DFT results

According to HSE06, Mg2MnGaN4 (space group Pmn21) has a computed least direct gap of 1.83 eV.
At the r²SCAN+rVV10 level, Ba2ScCl7 (space group P21) shows a distance to the next valence band of 0.00 eV.
According to r2SCAN, the calcium ruthenium copper germanide Ca$_{2}$Ru$_{3}$CuGe$_{4}$ (space group P$\bar{4}$m2) has a states at the Fermi level per eV per atom of its element (Ca 3d) of 0.26, a states at the Fermi level per eV per atom of its element (Ru 4d) of 1.05, a states at the Fermi level per eV per atom of its element (Cu 3d) of 0.20, a states at the Fermi level per eV per atom of its element (Ge 4s) of 0.041 and a states at the Fermi level per eV per atom of its element (Ge 4p) of 0.29.
At the r2SCAN level, the tantalum phosphide Ta$_{3}$P (space group P4$_{2}$/n) shows a resistivity times mean free path along worst axis of 26.7 ×10⁻¹⁶ Ω m².
At the r²SCAN+rVV10 level, Tl3Sc2InSe6 (space group C2/m) shows a volume of 26.1 Å³ per atom.
According to r2SCAN, the Mössbauer hyperfine parameters of 155Gd in gadolinium (space group Cmme) has an isomer shift against a source in SmPd3 (Gd) of 0.07 mm/s, a quadrupole coupling (Gd) of 2.42 mm/s, a field gradient Vzz (Gd) of 5.49 ×10²¹ V/m² and a field gradient's asymmetry (Gd) of 0.83.
According to r²SCAN+U, the lithium yttrium molybdenum oxide LiY$_{5}$Mo$_{2}$O$_{12}$ (space group Cm) has a formation energy of -3.24 eV per atom.
According to r2SCAN, the iron nickel silicide Fe$_{5}$NiSi$_{2}$ (space group P$\bar{4}$m2) has a unscreened plasma energy of free electrons of 5.62 eV, a least unscreened plasma energy over polarisations of 5.45 eV, a lowest plasmon of 19.98 eV, a plasmonic quality −ε1/ε2 at 633 nm of 0.05, a sunlight absorbed by an opaque piece of 41 % and a daylight through a 10 nm film of 23 %.
At the r2SCAN level, Cu$_{12}$Mo$_{3}$O$_{16}$(SO$_{4}$)$_{5}$ (space group Pm) shows a formation energy of -1.28 eV per atom.
According to HSE06, the cesium lithium rhodium fluoride CsLiRhF$_{6}$ (space group P312) has a computed least direct gap of 2.35 eV.
According to r²SCAN+rVV10, CaGe3Se4 (space group Pm) has a mean Bader basin volume (Ca) of 13.7 Å³, a mean Bader basin volume (Ge) of 19.6 Å³ and a mean Bader basin volume (Se) of 30.1 Å³.
According to r2SCAN, Mg$_{5}$In$_{4}$Sn$_{2}$ intermetallic (space group Pbam) has a formation energy of -0.09 eV per atom.